Calculated properties

Task: estimate the DFT (r2SCAN) result for Mn2Fe7 (No. 164).
Answer: bare plasma frequency ωpl 5.48 eV, RMS Fermi velocity 4.24 ×10⁵ m/s, ρλ 10.4 ×10⁻¹⁶ Ω m², lowest free-carrier plasma energy 5.39 eV, maximum plasma energy ħω_p 5.64 eV and resistivity scaling figure of merit ρλ for the best axis 10.2 ×10⁻¹⁶ Ω m²

Q: What does DFT (r2SCAN) give for TaAgAu (P4/nmm)?
A: The bare plasma frequency ωpl is 5.43 eV, the RMS Fermi velocity is 7.54 ×10⁵ m/s, the ρλ is 13.3 ×10⁻¹⁶ Ω m², the lowest free-carrier plasma energy is 3.88 eV, the maximum plasma energy ħω_p is 6.06 eV and the resistivity scaling figure of merit ρλ for the best axis is 10.6 ×10⁻¹⁶ Ω m².

Task: estimate the DFT (r2SCAN) result for YFe8Al4 (No. 139).
Answer: bare plasma frequency ωpl 3.42 eV, RMS Fermi velocity 3.17 ×10⁵ m/s, ρλ 16.3 ×10⁻¹⁶ Ω m², lowest free-carrier plasma energy 3.08 eV, maximum plasma energy ħω_p 3.57 eV and resistivity scaling figure of merit ρλ for the best axis 16.2 ×10⁻¹⁶ Ω m²

Task: estimate the DFT (r2SCAN) result for YRhSn2 (No. 63).
Answer: bare plasma frequency ωpl 3.63 eV, RMS Fermi velocity 5.44 ×10⁵ m/s, ρλ 22.0 ×10⁻¹⁶ Ω m², lowest free-carrier plasma energy 3.26 eV, maximum plasma energy ħω_p 3.81 eV and resistivity scaling figure of merit ρλ for the best axis 20.9 ×10⁻¹⁶ Ω m²

Task: estimate the DFT (r2SCAN) result for Nb5Mo4Mn (No. 123).
Answer: bare plasma frequency ωpl 5.34 eV, RMS Fermi velocity 5.29 ×10⁵ m/s, ρλ 10.1 ×10⁻¹⁶ Ω m², lowest free-carrier plasma energy 3.14 eV, maximum plasma energy ħω_p 6.15 eV and resistivity scaling figure of merit ρλ for the best axis 7.77 ×10⁻¹⁶ Ω m²

Q: What does DFT (r2SCAN) give for CrRh6In5 (No. 65)?
A: The bare plasma frequency ωpl is 2.55 eV, the RMS Fermi velocity is 3.43 ×10⁵ m/s, the ρλ is 29.2 ×10⁻¹⁶ Ω m², the lowest free-carrier plasma energy is 2.40 eV, the maximum plasma energy ħω_p is 2.77 eV and the resistivity scaling figure of merit ρλ for the best axis is 26.9 ×10⁻¹⁶ Ω m².

Task: estimate the DFT (r2SCAN) result for BaPt2InSn (P4/nmm).
Answer: bare plasma frequency ωpl 4.19 eV, RMS Fermi velocity 6.37 ×10⁵ m/s, ρλ 18.7 ×10⁻¹⁶ Ω m², lowest free-carrier plasma energy 2.33 eV, maximum plasma energy ħω_p 4.86 eV and resistivity scaling figure of merit ρλ for the best axis 14.1 ×10⁻¹⁶ Ω m²

Q: What does DFT (r2SCAN) give for Sr4IrIn (No. 15)?
A: The bare plasma frequency ωpl is 2.06 eV, the RMS Fermi velocity is 3.76 ×10⁵ m/s, the ρλ is 47.1 ×10⁻¹⁶ Ω m², the lowest free-carrier plasma energy is 1.70 eV, the maximum plasma energy ħω_p is 2.55 eV and the resistivity scaling figure of merit ρλ for the best axis is 33.1 ×10⁻¹⁶ Ω m².

Task: estimate the r2SCAN+rVV10 result for Sr2Ge2Sb (No. 127).
Answer: bare plasma frequency ωpl 3.48 eV, RMS Fermi velocity 7.19 ×10⁵ m/s, ρλ 30.2 ×10⁻¹⁶ Ω m², lowest free-carrier plasma energy 3.31 eV, maximum plasma energy ħω_p 3.80 eV and resistivity scaling figure of merit ρλ for the best axis 22.1 ×10⁻¹⁶ Ω m²

Q: What does DFT (r2SCAN) give for Li3Cu4SnO8 (No. 12)?
A: The bare plasma frequency ωpl is 2.08 eV, the RMS Fermi velocity is 3.84 ×10⁵ m/s, the ρλ is 46.3 ×10⁻¹⁶ Ω m², the lowest free-carrier plasma energy is 0.09 eV, the maximum plasma energy ħω_p is 2.82 eV and the resistivity scaling figure of merit ρλ for the best axis is 22.5 ×10⁻¹⁶ Ω m².

Task: estimate the r2SCAN+rVV10 result for BaTiTe3 (P63/mmc).
Answer: bare plasma frequency ωpl 1.94 eV, RMS Fermi velocity 3.33 ×10⁵ m/s, ρλ 48.0 ×10⁻¹⁶ Ω m², lowest free-carrier plasma energy 1.50 eV, maximum plasma energy ħω_p 2.61 eV and resistivity scaling figure of merit ρλ for the best axis 30.2 ×10⁻¹⁶ Ω m²

Q: What does DFT (r2SCAN) give for Sc3Cu2Zn (No. 164)?
A: The bare plasma frequency ωpl is 4.34 eV, the RMS Fermi velocity is 4.41 ×10⁵ m/s, the ρλ is 12.2 ×10⁻¹⁶ Ω m², the lowest free-carrier plasma energy is 4.13 eV, the maximum plasma energy ħω_p is 4.43 eV and the resistivity scaling figure of merit ρλ for the best axis is 11.7 ×10⁻¹⁶ Ω m².

Task: estimate the DFT (r2SCAN) result for Zr2NbGa2 (P4/mbm).
Answer: bare plasma frequency ωpl 2.74 eV, RMS Fermi velocity 2.75 ×10⁵ m/s, ρλ 19.3 ×10⁻¹⁶ Ω m², lowest free-carrier plasma energy 2.71 eV, maximum plasma energy ħω_p 2.78 eV and resistivity scaling figure of merit ρλ for the best axis 19.2 ×10⁻¹⁶ Ω m²

Task: estimate the DFT (r2SCAN) result for LaHf2Ir2 (I4/mmm).
Answer: bare plasma frequency ωpl 3.67 eV, RMS Fermi velocity 3.78 ×10⁵ m/s, ρλ 14.8 ×10⁻¹⁶ Ω m², lowest free-carrier plasma energy 3.12 eV, maximum plasma energy ħω_p 3.92 eV and resistivity scaling figure of merit ρλ for the best axis 13.2 ×10⁻¹⁶ Ω m²

Task: estimate the DFT (r2SCAN) result for Sc2MgIr4In (No. 123).
Answer: bare plasma frequency ωpl 5.23 eV, RMS Fermi velocity 7.27 ×10⁵ m/s, ρλ 13.8 ×10⁻¹⁶ Ω m², lowest free-carrier plasma energy 5.19 eV, maximum plasma energy ħω_p 5.25 eV and resistivity scaling figure of merit ρλ for the best axis 13.7 ×10⁻¹⁶ Ω m²

Task: estimate the DFT (r2SCAN) result for V4Fe4Ir5 (No. 87).
Answer: bare plasma frequency ωpl 2.75 eV, RMS Fermi velocity 2.16 ×10⁵ m/s, ρλ 15.8 ×10⁻¹⁶ Ω m², lowest free-carrier plasma energy 2.10 eV, maximum plasma energy ħω_p 3.71 eV and resistivity scaling figure of merit ρλ for the best axis 9.01 ×10⁻¹⁶ Ω m²

Task: estimate the DFT (r2SCAN) result for Ti6AgBi2 (P-62m).
Answer: bare plasma frequency ωpl 2.37 eV, RMS Fermi velocity 2.34 ×10⁵ m/s, ρλ 21.2 ×10⁻¹⁶ Ω m², lowest free-carrier plasma energy 1.03 eV, maximum plasma energy ħω_p 3.83 eV and resistivity scaling figure of merit ρλ for the best axis 8.28 ×10⁻¹⁶ Ω m²

Q: What does DFT (r2SCAN) give for Sr8Ga2Ge (No. 12)?
A: The bare plasma frequency ωpl is 1.38 eV, the RMS Fermi velocity is 2.60 ×10⁵ m/s, the ρλ is 73.1 ×10⁻¹⁶ Ω m², the lowest free-carrier plasma energy is 1.25 eV, the maximum plasma energy ħω_p is 1.56 eV and the resistivity scaling figure of merit ρλ for the best axis is 60.6 ×10⁻¹⁶ Ω m².

Q: What does DFT (r2SCAN) give for Ni8PdS8 (No. 225)?
A: The bare plasma frequency ωpl is 3.41 eV, the RMS Fermi velocity is 2.81 ×10⁵ m/s and the ρλ is 12.7 ×10⁻¹⁶ Ω m².

Q: What does DFT (r2SCAN) give for BaMg6Au4 (No. 187)?
A: The bare plasma frequency ωpl is 3.96 eV, the RMS Fermi velocity is 5.00 ×10⁵ m/s, the ρλ is 17.8 ×10⁻¹⁶ Ω m², the lowest free-carrier plasma energy is 2.88 eV, the maximum plasma energy ħω_p is 5.52 eV and the resistivity scaling figure of merit ρλ for the best axis is 10.0 ×10⁻¹⁶ Ω m².

Q: What does DFT (r2SCAN) give for RuCuP (No. 31)?
A: The bare plasma frequency ωpl is 3.94 eV, the RMS Fermi velocity is 6.43 ×10⁵ m/s, the ρλ is 21.1 ×10⁻¹⁶ Ω m², the lowest free-carrier plasma energy is 3.62 eV, the maximum plasma energy ħω_p is 4.41 eV and the resistivity scaling figure of merit ρλ for the best axis is 17.2 ×10⁻¹⁶ Ω m².

Q: What does DFT (r2SCAN) give for CaScPd2As2 (No. 194)?
A: The bare plasma frequency ωpl is 3.80 eV, the RMS Fermi velocity is 5.99 ×10⁵ m/s, the ρλ is 21.1 ×10⁻¹⁶ Ω m², the lowest free-carrier plasma energy is 3.39 eV, the maximum plasma energy ħω_p is 4.53 eV and the resistivity scaling figure of merit ρλ for the best axis is 13.2 ×10⁻¹⁶ Ω m².

Task: estimate the DFT (r2SCAN) result for MgRh4Sn2 (No. 166).
Answer: bare plasma frequency ωpl 5.19 eV, RMS Fermi velocity 6.83 ×10⁵ m/s, ρλ 12.9 ×10⁻¹⁶ Ω m², lowest free-carrier plasma energy 4.90 eV, maximum plasma energy ħω_p 5.33 eV and resistivity scaling figure of merit ρλ for the best axis 12.4 ×10⁻¹⁶ Ω m²

Task: estimate the DFT (r2SCAN) result for Ta2Mo2C3 (C2/m).
Answer: bare plasma frequency ωpl 3.99 eV, RMS Fermi velocity 4.29 ×10⁵ m/s, ρλ 14.1 ×10⁻¹⁶ Ω m², lowest free-carrier plasma energy 3.58 eV, maximum plasma energy ħω_p 4.28 eV and resistivity scaling figure of merit ρλ for the best axis 12.7 ×10⁻¹⁶ Ω m²

Task: estimate the DFT (r2SCAN) result for CaLaIn2 (No. 225).
Answer: bare plasma frequency ωpl 4.67 eV, RMS Fermi velocity 6.42 ×10⁵ m/s and ρλ 15.1 ×10⁻¹⁶ Ω m²

Q: What does DFT (r2SCAN) give for TaNbSi2As2 (P4mm)?
A: The bare plasma frequency ωpl is 2.40 eV, the RMS Fermi velocity is 4.11 ×10⁵ m/s, the ρλ is 38.5 ×10⁻¹⁶ Ω m², the lowest free-carrier plasma energy is 2.36 eV, the maximum plasma energy ħω_p is 2.48 eV and the resistivity scaling figure of merit ρλ for the best axis is 38.4 ×10⁻¹⁶ Ω m².

Task: estimate the DFT (r2SCAN) result for Ca2Cu2Al (No. 71).
Answer: bare plasma frequency ωpl 4.36 eV, RMS Fermi velocity 6.21 ×10⁵ m/s, ρλ 17.4 ×10⁻¹⁶ Ω m², lowest free-carrier plasma energy 2.80 eV, maximum plasma energy ħω_p 5.63 eV and resistivity scaling figure of merit ρλ for the best axis 11.5 ×10⁻¹⁶ Ω m²

Q: What does DFT (r2SCAN) give for Ti3InN (Cmmm)?
A: The bare plasma frequency ωpl is 2.65 eV, the RMS Fermi velocity is 2.51 ×10⁵ m/s, the ρλ is 19.2 ×10⁻¹⁶ Ω m², the lowest free-carrier plasma energy is 1.97 eV, the maximum plasma energy ħω_p is 3.53 eV and the resistivity scaling figure of merit ρλ for the best axis is 11.5 ×10⁻¹⁶ Ω m².

Q: What does DFT (r2SCAN) give for CaPtAl5 (P4/mmm)?
A: The bare plasma frequency ωpl is 5.02 eV, the RMS Fermi velocity is 8.52 ×10⁵ m/s, the ρλ is 17.3 ×10⁻¹⁶ Ω m², the lowest free-carrier plasma energy is 3.81 eV, the maximum plasma energy ħω_p is 5.53 eV and the resistivity scaling figure of merit ρλ for the best axis is 14.6 ×10⁻¹⁶ Ω m².

Q: What does DFT (r2SCAN) give for Mg2ZrRh3 (No. 164)?
A: The bare plasma frequency ωpl is 4.53 eV, the RMS Fermi velocity is 6.81 ×10⁵ m/s, the ρλ is 17.2 ×10⁻¹⁶ Ω m², the lowest free-carrier plasma energy is 4.26 eV, the maximum plasma energy ħω_p is 4.66 eV and the resistivity scaling figure of merit ρλ for the best axis is 16.4 ×10⁻¹⁶ Ω m².

Task: estimate the DFT (r2SCAN) result for Mg2ZnGa (No. 123).
Answer: bare plasma frequency ωpl 9.42 eV, RMS Fermi velocity 13.6 ×10⁵ m/s, ρλ 8.03 ×10⁻¹⁶ Ω m², lowest free-carrier plasma energy 9.16 eV, maximum plasma energy ħω_p 9.55 eV and resistivity scaling figure of merit ρλ for the best axis 7.79 ×10⁻¹⁶ Ω m²

Q: What does DFT (r2SCAN) give for Ca2MgAu2 (No. 12)?
A: The bare plasma frequency ωpl is 4.06 eV, the RMS Fermi velocity is 5.52 ×10⁵ m/s, the ρλ is 18.2 ×10⁻¹⁶ Ω m², the lowest free-carrier plasma energy is 3.84 eV, the maximum plasma energy ħω_p is 4.19 eV and the resistivity scaling figure of merit ρλ for the best axis is 17.1 ×10⁻¹⁶ Ω m².